Simulation summary

With r2SCAN, we obtain for lanthanum orthoarsenate (I41/amd, tetragonal) a static dielectric constant of 10.5.
With PBEsol, we obtain for ordered K0.5Li0.5Ta0.5Nb0.5O3 (R3, rhombohedral) an electron effective mass of 0.85 electron masses.